With PET-OMAD-S+D3(BJ) (machine-learned potential), we obtain for an ultrathin sheet of ordered Hf0.75Zr0.25S3 a mixing enthalpy ΔH_mix with respect to ZrS3 and HfS3 in the same 2D structure of 0.068 meV atom⁻¹.